{"compound": "Cu(hfac)(vtms) adsorbed on Al/Cu-terminated η2-CuAl(001) (axes b < c < a)", "system": "hfac: hexafluoroacetylacetonate, vtms: vinyltrimethylsilane, SiC5H12", "method": "detailed balance with unit sticking on optB88-vdW//rev-vdW-DF2", "remark": "the same calculation in rev-vdW-DF2 missed its lab check on binding energies", "common logarithm of the desorption rate coefficient k_des in s⁻¹ at 200 °C": -24.0, "common logarithm of the desorption rate coefficient k_des in s⁻¹ at 300 °C": -16.5, "common logarithm of the desorption rate coefficient k_des in s⁻¹ at 400 °C": -11.2}